DFT results

Task: estimate the DFT (r2SCAN) result for Cu4In3Sn3Sb2 (R3m).
Answer: density 7.561 g/cm³, mean distance to the nearest neighbour 2.740 Å, lattice constant a 4.542 Å, lattice constant c 44.18 Å and mean distance from the Cu site to its 8 nearest neighbours 2.776 Å

Task: estimate the MVS result for 1T-NbS2 (P-3m1) (+1% uniaxial strain along [11-20]).
Answer: density of states within about 0.2 eV of the Fermi level 0.612 states/eV per atom and mean Fermi velocity 4.461 10⁵ m/s